DD-PBE0 run on interstitial O in amorphous In-Ga-Zn oxide (In:Ga:Zn = 1:4:1), at a site where it rests at charge 0 as a peroxide ion, with O bonded to Ga at 1.96 Å, In at 2.28 Å, and O bonded to Ga at 1.97 Å, Ga at 2.11 Å (remark: a learned potential made the glass; not checked against measurements, and a related check on crystals missed; a single hole may be bound too weakly; one site in one model) finished: effective correlation energy U = -1.37 eV
LAK on r2SCAN geometries run on GaAs (F-43m) with Sn on 3.7% of the Ga sites (8.1×10²⁰ cm⁻³), periodic array of neutral dopants, at the undoped r2SCAN lattice, no spin-orbit coupling (remark: the same calculation in HSE06 missed its lab check) finished: theoretical bandgap shift upon doping, measured between the host-like band edges = -0.057 eV
PBEsol ΔSCF on r2SCAN+rVV10 geometries run on bare CoSi2(111), ending in a Si-Co-Si trilayer, O atom (bonded to 2 Si of the surface) of reacted O3 (split into 2 × O (on Si) and O (on Co and Si)), coverage 0.91 per nm² (remark: not checked against measurements; other products may be lower) finished: ΔBE(O 1s) relative to O-bonded O in O₃ gas, after adding the adsorbate-free surface work function Φ = -5.48 eV
PBEsol + transition-state theory with r2SCAN vibrations run on Pt2Si (space group I4/mmm), 0.2 at.% excess Pt (remark: the same calculation in r2SCAN missed its lab check on diffusion in compounds; a lower path may exist) finished: local Arrhenius slope −kB ∂ln D/∂(1/T) at 300 °C for net-transport, non-tracer D of Si within the basal plane = 2.88 eV, common logarithm of the basal-plane net-transport diffusivity (not the tracer value) of silicon in cm²/s at 100 °C = -41.8, common logarithm of the basal-plane net-transport diffusivity (not the tracer value) of silicon in cm²/s at 300 °C = -28.3, common logarithm of the basal-plane net-transport diffusivity (not the tracer value) of silicon in cm²/s at 400 °C = -24.5
r²SCAN run on wurtzite AlN with Sc on 27.1% of the cation sites, stress-free, one quasi-random Al35Sc13N48 cell, uniform polarization reversal through the layered hexagonal structure finished: ferroelectric polarization Ps along c, half of the total reversal 2P_s = 116.5 μC/cm²
r2SCAN ΔSCF on r2SCAN+rVV10 geometries run on pristine β-Si₃N₄(0001), surface N atom (bonded to 2 Si, and to O of the adsorbate; 0.2 Å below the adsorbate-free surface's top heavy atom) beside reacted O3 (split into O (on Si) and O2 (on N and Si)), θ = 0.67 nm⁻² (remark: its lab check passed, but had no case like this; the surface is metastable, as it has a lower form; other products may be lower; less sure, as electrons probably drifted into a level that the hole pulls down) finished: N 1s core ionization energy (relative to the vacuum level of the surface with no adsorbate, calibrated using one experimental peak) = 405.22 eV, N 1s core-level shift with respect to the substrate line = 2.58 eV, final-state (screening) contribution to the N 1s binding energy shift from the substrate line = -0.22 eV
harmonic transition-state theory on rev-vdW-DF2 run on fragmentation of adsorbed Ru(C₂H₄)F₄ into RuF₄ and C₂H₄ adspecies on Al-terminated RuAl(100) (remark: this method missed its lab check on barriers; only an estimate, as no saddle converged) finished: log10 of the forward rate constant in s⁻¹ at 200 °C = 4.3, log10 of the forward rate constant in s⁻¹ at 300 °C = 6.2, log10 of the forward rate constant in s⁻¹ at 400 °C = 7.6, log10 of the site-normalized backward rate constant in s⁻¹ at unit coverages, 300 °C = 8.2
r²SCAN run on zinc-blende gallium arsenide, Oᵢ diffusion, path: the lowest for long-range travel, charge 0 (remark: this method missed its lab check) finished: energy barrier to migration with the cell volume changed hydrostatically by -1.5% = 1.617 eV, energy barrier to migration with the cell volume changed hydrostatically by +1.5% = 1.615 eV, Em at -2% biaxial (001) in-plane strain, most favourable orientation = 1.562 eV, Em under [110] uniaxial stress at -1% strain (most favourable orientation) = 1.615 eV, Em under [110] uniaxial stress at +1% strain (most favourable orientation) = 1.645 eV
rev-vdW-DF2 run on Mo(CH₃NCH₂)(N(CH₃)₂) adsorbed on Si-terminated Mo₅Si₃(110) finished: shortest Mo–Si bond length between adsorbate and surface = 2.44 Å, minimum Mo-Mo bond length between adsorbate and surface = 3.04 Å, shortest C–Mo bond length between adsorbate and surface = 2.23 Å, shortest N–Mo bond length between adsorbate and surface = 2.15 Å, longest molybdenum-nitrogen bond length in the adsorbate = 2.16 Å, longest carbon-nitrogen bond length in the adsorbate = 1.48 Å
HSE06 run on monoclinic HZO (space group Pc), Pt_Hf center, spin magnetic moments of 0 and 1 μB in charge states -2 and -3, respectively, metastable in charge state -3 (remark: one charge is never the lowest (negative U); the host also self-traps holes; such values missed their lab check) finished: emission bandwidth at 0 K for hole capture by a center of charge -3 = 0.62 eV
ωB97X-D3(BJ) run on gaseous NI2, name: nitrogen diiodide finished: harmonic wave number ν̃ of vibration 1 of 3 in order of increasing energy = 141 1/cm, harmonic wave number ν̃ of vibration 2 of 3 in order of increasing energy = 510 1/cm, harmonic wave number ν̃ of vibration 3 of 3 in order of increasing energy = 659 1/cm
HSE06 on r2SCAN geometries run on a-InGaZnO₄, O atom (bonded to 1 In, 1 Ga and 1 Zn; 2.93 Å from the defect) at interstitial H (charge -1; as H on metal; nearest metals In at 1.9 Å, In at 2.0 Å, Zn at 3.3 Å, Zn at 3.3 Å and Ga at 3.3 Å) (remark: such values missed their lab check; a learned potential made the glass; usually not the lowest form at this charge) finished: C_Q (e²qQ/h) of ¹⁷O = 5.48 MHz